We ran PBEsol on Sn2HfS5Se in #156 and found that its mean electron effective mass is 0.49 m_e.

When Po3TeSe8 in #5 is calculated with rVV10 (remark: doubtful: the gap is so narrow that the bands may be inverted), the mean electron effective mass is 0.12 m_e.

We ran HSE06+D3(BJ) on La4Te3SeCl4 in #42 (remark: doubtful) and found that its mean electron effective mass is 0.64 m_e.

We ran r2SCAN on Pt2Sn2S7Te in #8 and found that its mean electron effective mass is 0.41 m_e.

We ran PBEsol on IrRbS2 in #166 and found that its mean electron effective mass is 0.35 m_e.

When InYSc6O12 in #148 is calculated with HSEsol, the mean electron effective mass is 1.10 m_e.

We ran r2SCAN on SnNa2GeBr6 in #146 (remark: doubtful: the cell's symmetry or starting geometry may have kept it from a lower structure) and found that its mean electron effective mass is 0.65 m_e.

When PdSrO3 in #186 is calculated with MS1, the mean electron effective mass is 1.95 m_e.